Calculated properties

LAK on r2SCAN geometries predicts that an O atom (bonded to 2 In and 1 Ga; 2.53 Å from the defect) at interstitial H (charge -1; as a hydroxyl; nearest metals In at 2.6 Å, Ga at 2.6 Å, In at 2.6 Å, Ga at 2.9 Å and Ga at 3.3 Å) in amorphous In-Ga-Zn-O (In:Ga:Zn = 1:2:1) (remark: such values missed their lab check; a learned potential made the glass; metals trap two of the electrons, and in HSE06 such forms are almost never as stable as charge +1; includes a lasting rearrangement of the glass) has a C_Q(¹⁷O) of 4.32 MHz.
r2SCAN with semicore states gives an O atom (bonded to 1 In and 2 Zn at 1.91 to 2.08 Å) in amorphous In-Ga-Zn-O (In:Ga:Zn = 5:1:6) (defect-free, quenched sample 2) (remark: such values missed their lab check; a learned potential made the glass) a C_Q(¹⁷O) of -3.18 MHz.